With r²SCAN, we obtain for the P–Fe complex (P(N)–Fe(Ga)) in GaN (most stable geometry for each charge state) (remark: not checked against measurements) a relaxation volume of the defect with charge +1, electron chemical potential at the VBM of 13.0 Å³, a relaxation volume in charge state +1 with the Fermi level at the conduction band minimum of 18.7 Å³, a change in formation energy per unit tensile biaxial strain in the (001) plane for charge state +1 with the Fermi level at the valence band maximum of -360 meV/% and a formation energy change per unit tensile strain under [100] uniaxial stress, q = +1, EF at the valence band maximum of -122 meV/%.

With r²SCAN, we obtain for a Zn atom (bonded to 3 O; to 4 O without the defect; 1.72 Å from the defect) (the higher in coupling of 2 such) at an O vacancy (charge 0; the missing O was bonded to 1 Ga and 3 Zn; nearest metals Ga at 1.4 Å, Zn at 1.7 Å, Zn at 1.7 Å, Zn at 2.3 Å and Zn at 3.3 Å) in In-Ga-Zn oxide (amorphous, 1:1:2 metal atomic ratio) (remark: such values missed their lab check; a learned potential made the glass) a C_Q(⁶⁷Zn) of 25.5 MHz and an electric field gradient asymmetry parameter of 0.32.